Simulation summary

Formula & Space group & Case & Theory & Remark & Electrical resistivity at 300 K [uOhm cm] \\
\hline
Nb3TiCN2 & No. 71 & - & PBEsol & - & 37.7 \\
Ru2Ni & I4/mmm & - & r2SCAN & - & 12.3 \\
Cu2As & No. 129 & - & PBEsol & - & 12.8 \\
CdSnTe2 & R-3m & - & PBEsol & - & 73.6 \\
ZrVSi & No. 129 & - & r2SCAN & - & 18.0 \\
TiMoCu & No. 129 & +0.75% biaxial strain in the (100) plane & r2SCAN & - & 13.3 \\
Pt2CuAl4 & No. 123 & - & r2SCAN & - & 8.8 \\
Zr2CB & No. 99 & - & PBEsol & - & 11.5 \\
Ru3CuAl2 & P3m1 & - & PBEsol & - & 50.1 \\
TiGaAs & P4/nmm & - & PBEsol & - & 36.0 \\
ScPd2Mg2 & No. 164 & on the lattice of ScPd2In2 & PBEsol & - & 14.4 \\
MgYPdAu & No. 216 & - & r2SCAN & doubtful: two programs disagree under PBEsol & 22.1 \\
SrCaCdGa & No. 216 & - & r2SCAN & - & 34.2 \\
PtCuAl2 & Cmme & - & r2SCAN & - & 11.8 \\
Mg2ScZrAu2In2 & P-4m2 & - & PBEsol & - & 42.0 \\
ScTaTi2P2 & No. 107 & - & PBEsol & - & 30.7 \\
Lu2InGe & No. 38 & - & PBEsol & - & 29.6 \\
ZrTiNb2N4 & Pmm2 & - & r2SCAN & - & 29.0 \\
Sc4La & No. 87 & - & PBEsol & doubtful & 136.3 \\
MgTiZnGa & Pmmm & - & r2SCAN & - & 14.4 \\
PtNiCu2 & No. 123 & - & r2SCAN & - & 6.0 \\
TaRh5 & No. 189 & - & PBEsol & - & 29.0 \\
In2AlP3 & No. 164 & -2% biaxial strain in the (0001) plane & r2SCAN & - & 51.2 \\
Ru2Pt & No. 189 & on the lattice of Ru2Ni & r2SCAN & - & 15.4 \\
Mo4W3Al & Pmmm & on the lattice of Ta4W3Al & PBEsol & - & 37.9 \\
ZrSc & Pmma & 3 + 3 superlattice & PBEsol & - & 123.8 \\
TaZr2C3 & No. 129 & - & PBEsol & - & 35.7 \\
Ta3V & Cmcm & - & PBEsol & - & 23.9 \\
Sr2Si3Al & P-6m2 & on the lattice of Sr2Ga3Al & r2SCAN & - & 57.9 \\
Ti4AgAl3 & I4/mmm & - & r2SCAN & - & 30.4 \\
LaCoGa3 & No. 107 & on the lattice of LaCoSi3 & PBEsol & - & 50.2 \\
NbWAl & No. 42 & - & r2SCAN & - & 31.2 \\